First-principles data

Task: estimate the PBEsol on HSE06 geometries result for Ca on Ga's site next to Li on Ga's site in β-Ga2O3 (C2/m) (charge 0, spin 1/2, on the Ga site with 4 O at a mean 1.84 Å and the Ga site with 6 O at a mean 2.00 Å, about C1 symmetry).
Answer: total spin population on the Ca atoms 0.00 electrons, total spin population on the Ga atoms 0.00 electrons, total spin population on the Li atoms 0.00 electrons and total spin population on the O atoms 1.00 electrons